Simulation summary

the gas-phase dissociative electron attachment e⁻ + TiCl4(SMe2) → TiCl4⁻ + Me2S was studied in PBE0-D3(BJ)//ωB97X-D3(BJ) (remark: not checked against measurements), where its thermochemical threshold E$_{th}$(0 K) equals -2.26 eV.
Within B2GP-PLYP-D3(BJ)//ωB97X-D3(BJ), the gas-phase DEA pathway from BF$_2$(OH) to the fragment anion OH⁻ and its neutral counterpart BF$_2$ (remark: not checked against measurements) is found to have a thermochemical threshold E$_{th}$(0 K) of 4.64 eV.
Within r²SCAN-D4//ωB97X-D3(BJ), the reaction BH(NH$_3$)(g) + e⁻ → B(NH$_3$)⁺(g) + H(g) + 2e⁻ (remark: not checked against measurements; a ground state's spin is unsure) is found to have a thermochemical threshold E$_{th}$(0 K) of 9.88 eV.
the gas-phase dissociative ionization e⁻ + SiMeBr3 → SiBr3 + CH3⁺ + 2 e⁻ was studied in B2GP-PLYP-D3(BJ)//ωB97X-D3(BJ) (remark: not checked against measurements), where its thermochemical threshold E$_{th}$(0 K) equals 13.52 eV.
the gas-phase dissociative electron attachment e⁻ + RuCpMe(CO) → RuCp(CO) + CH3⁻ was studied in ωB97M-V//ωB97X-D3(BJ) (remark: not checked against measurements), where its thermochemical threshold E$_{th}$(0 K) equals 2.44 eV.
Within ωB97M-V//ωB97X-D3(BJ), the process CrOF(g) + e⁻ → CrO(g) + F⁺(g) + 2e⁻ (remark: not checked against measurements) is found to have a thermochemical threshold E$_{th}$(0 K) of 23.02 eV.
Within B2GP-PLYP-D3(BJ)//ωB97X-D3(BJ), dissociative electron capture by gaseous ReOCl$_2$ to give ReOCl + Cl⁻ (remark: not checked against measurements) is found to have a thermochemical threshold E$_{th}$(0 K) of 0.88 eV.
the gas-phase ion-pair dissociation e⁻ + IrH$_2$F → IrH$_2$⁺ + F⁻ + e⁻ was studied in r²SCAN-D4//ωB97X-D3(BJ) (remark: not checked against measurements), where its thermochemical threshold E$_{th}$(0 K) equals 9.69 eV.
Within CCSD(T)//ωB97X-D3(BJ), the process SiF$_2$(OH)(g) + e⁻ → SiF(OH)(g) + F⁺(g) + 2e⁻ (remark: not checked against measurements) is found to have a thermochemical threshold E$_{th}$(0 K) of 21.84 eV.
the gas-phase ion-pair dissociation e⁻ + GeH$_3$(CF$_3$) → GeH$_2$(CF$_3$)⁺ + H⁻ + e⁻ was studied in r²SCAN-D4//ωB97X-D3(BJ) (remark: not checked against measurements), where its thermochemical threshold E$_{th}$(0 K) equals 11.32 eV.
Within B2GP-PLYP-D3(BJ)//ωB97X-D3(BJ), the gas-phase dissociative electron attachment e⁻ + GeMe3(OiPr) → GeMe2(OiPr)⁻ + CH3 (remark: not checked against measurements) is found to have a thermochemical threshold E$_{th}$(0 K) of 1.83 eV.
Within r²SCAN-D4//ωB97X-D3(BJ), the gas-phase ion-pair formation e⁻ + BMe2(AsH3) → BMe(AsH3)⁺ + CH3⁻ + e⁻ (remark: not checked against measurements; the neutral has a lower form) is found to have a thermochemical threshold E$_{th}$(0 K) of 10.11 eV.
the gas-phase dissociative ionization e⁻ + GeCl3(OPh) → GeCl3⁺ + OPh + 2 e⁻ was studied in r²SCAN-D4//ωB97X-D3(BJ) (remark: not checked against measurements), where its thermochemical threshold E$_{th}$(0 K) equals 11.18 eV.
the gas-phase dissociative electron attachment e⁻ + InMe(CF3) → In(CF3) + CH3⁻ was studied in CCSD(T)//ωB97X-D3(BJ) (remark: not checked against measurements), where its thermochemical threshold E$_{th}$(0 K) equals 0.82 eV.
the EI fragmentation Pt(CO)$_3$ + e⁻ → [CO]⁺ + Pt(CO)$_2$ + 2e⁻ (gas phase) was studied in PBE0-D3(BJ)//ωB97X-D3(BJ) (remark: not checked against measurements), where its thermochemical threshold E$_{th}$(0 K) equals 15.08 eV.
Within r²SCAN-D4//ωB97X-D3(BJ), the gas-phase ion-pair formation e⁻ + RhCp(CO)(NMe3) → RhCp(NMe3)⁻ + CO⁺ + e⁻ (remark: not checked against measurements; the double hybrid and the other functionals disagree; a ground state's spin is unsure) is found to have a thermochemical threshold E$_{th}$(0 K) of 16.29 eV.
Within B2GP-PLYP-D3(BJ)//ωB97X-D3(BJ), the reaction CHFBr(g) + e⁻ → CHBr⁺(g) + F(g) + 2e⁻ (remark: not checked against measurements) is found to have a thermochemical threshold E$_{th}$(0 K) of 13.70 eV.
Within ωB97M-V//ωB97X-D3(BJ), the gas-phase dissociative ionization e⁻ + SbOBr3 → SbOBr2⁺ (rearranged) + Br + 2 e⁻ (remark: not checked against measurements) is found to have a thermochemical threshold E$_{th}$(0 K) of 10.77 eV.
Within PBE0-D3(BJ)//ωB97X-D3(BJ), the gas-phase dissociative ionization e⁻ + Ni(EtCp)F → NiF + EtCp⁺ + 2 e⁻ (remark: not checked against measurements; a ground state's spin is unsure) is found to have a thermochemical threshold E$_{th}$(0 K) of 11.47 eV.
the gas-phase DEA pathway from LaCl$_2$(NCO) to the fragment anion NCO⁻ and its neutral counterpart LaCl$_2$ was studied in PBE0-D3(BJ)//ωB97X-D3(BJ) (remark: not checked against measurements), where its thermochemical threshold E$_{th}$(0 K) equals 1.75 eV.
the gas-phase ion-pair formation e⁻ + SiH3(NEt2) → SiH2(NEt2)⁺ + H⁻ + e⁻ was studied in CCSD(T)//ωB97X-D3(BJ) (remark: not checked against measurements), where its thermochemical threshold E$_{th}$(0 K) equals 9.14 eV.
Within B2GP-PLYP-D3(BJ)//ωB97X-D3(BJ), the gas-phase ion-pair formation e⁻ + Cu(acac)(CNMe) → Cu(CNMe)⁺ + acac⁻ + e⁻ (CNMe: methyl isocyanide, acac: acetylacetonato) (remark: not checked against measurements) is found to have a thermochemical threshold E$_{th}$(0 K) of 7.29 eV.
the gas-phase ion-pair formation e⁻ + ZnEt(OH) → ZnEt⁺ + OH⁻ + e⁻ was studied in CCSD(T)//ωB97X-D3(BJ) (remark: not checked against measurements), where its thermochemical threshold E$_{th}$(0 K) equals 9.64 eV.
the gas-phase dissociative electron attachment e⁻ + SnH(OMe) → SnH⁻ + OCH3 was studied in r²SCAN-D4//ωB97X-D3(BJ) (remark: not checked against measurements), where its thermochemical threshold E$_{th}$(0 K) equals 1.81 eV.